Computed values

## MgZnSi2O6 (space group Cm), 1 + 1 superlattice
DFT (PBE) results
ρ: 4.088 g/cm3
average nearest-neighbour interatomic distance: 1.773 Å
cell length a: 12.15 Å
cell parameter along the b axis: 2.862 Å
c: 5.878 Å
cell angle beta (conventional cell): 106.1 deg

## Li₂CuHgSb₂ (space group P3m1), 2/2 superlattice
DFT (PBEsol) results
ρ: 7.093 g/cm3
average nearest-neighbour interatomic distance: 2.717 Å
cell length a: 4.403 Å
c: 14.55 Å
mean Hg–neighbor distance (7 nearest neighbors): 2.824 Å
mean Cu–neighbor distance (7 nearest neighbors): 2.672 Å

## Co4AgAuZn2 (space group P2/m), 1 + 1 superlattice
DFT (LDA) results
ρ: 11.31 g/cm3
average nearest-neighbour interatomic distance: 2.492 Å
cell length a: 4.416 Å
cell parameter along the b axis: 2.643 Å
c: 8.617 Å
cell angle beta (conventional cell): 101.5 deg

## TaTiRu2Rh2Co2 (space group Pmmm), 2 + 2 superlattice
DFT (PBEsol) results
ρ: 11.92 g/cm3
average nearest-neighbour interatomic distance: 2.628 Å
cell length a: 3.693 Å
cell parameter along the b axis: 3.773 Å
c: 15.09 Å
mean Ta–neighbor distance (12 nearest neighbors): 2.661 Å

## ordered PbSnSe₀.₅S₀.₅Te (space group P4/mmm), 1/1 superlattice
DFT (LDA) results
ρ: 7.348 g/cm3
average nearest-neighbour interatomic distance: 3.026 Å
cell length a: 4.337 Å
c: 12.23 Å
mean Se–neighbor distance (6 nearest neighbors): 3.093 Å
mean S–neighbor distance (6 nearest neighbors): 3.035 Å

## ordered Zn₀.₅Cd₀.₅Se₀.₅Te₀.₅ (space group P4̄m2), 4/4 superlattice
DFT (PBEsol) results
ρ: 5.733 g/cm3
average nearest-neighbour interatomic distance: 2.588 Å
cell length a: 4.277 Å
c: 24.35 Å
mean Cd–neighbor distance (4 nearest neighbors): 2.699 Å
mean Zn–neighbor distance (4 nearest neighbors): 2.557 Å

## CdHgAs4 (space group P2221), 2 + 2 superlattice
DFT (r2SCAN) results
ρ: 6.580 g/cm3
average nearest-neighbour interatomic distance: 2.539 Å
cell length a: 4.754 Å
cell parameter along the b axis: 8.051 Å
c: 8.081 Å
mean Cd–neighbor distance (4 nearest neighbors): 2.733 Å

## Li₂Ag₃Au₃ (space group P3̄m1), 2/2 superlattice
DFT (PBEsol) results
ρ: 12.13 g/cm3
average nearest-neighbour interatomic distance: 2.764 Å
cell length a: 5.576 Å
c: 9.441 Å
mean Ag–neighbor distance (12 nearest neighbors): 2.828 Å
mean Au–neighbor distance (12 nearest neighbors): 2.821 Å

## alpha-titanium
DFT (PBEsol) results
ρ: 4.763 g/cm3
average nearest-neighbour interatomic distance: 2.840 Å
cell length a: 2.897 Å
c: 4.591 Å
mean Ti–neighbor distance (12 nearest neighbors): 2.869 Å
experiment: density = 4.54 g/cm³ (hexagonal), a = 2.95, c = 4.71 Å (hcp)

## SnPbSTe (space group Pm), 1/1 superlattice
DFT (PBE) results
ρ: 6.196 g/cm3
average nearest-neighbour interatomic distance: 2.850 Å
cell length a: 4.689 Å
cell parameter along the b axis: 4.352 Å
c: 6.384 Å
cell angle beta (conventional cell): 92.57 deg

## NbVW₂Ge₄Si₄ (space group Pmma), 2/2 superlattice
DFT (PBE) results
ρ: 8.644 g/cm3
average nearest-neighbour interatomic distance: 2.635 Å
cell length a: 8.138 Å
cell parameter along the b axis: 4.653 Å
c: 9.278 Å
mean V–neighbor distance (10 nearest neighbors): 2.666 Å

## ScInGa₂O₆ (space group P3̄m1), 1/1 superlattice
DFT (LDA) results
ρ: 5.976 g/cm3
average nearest-neighbour interatomic distance: 1.962 Å
cell length a: 3.283 Å
c: 11.77 Å
mean In–neighbor distance (6 nearest neighbors): 2.169 Å
mean Sc–neighbor distance (6 nearest neighbors): 2.123 Å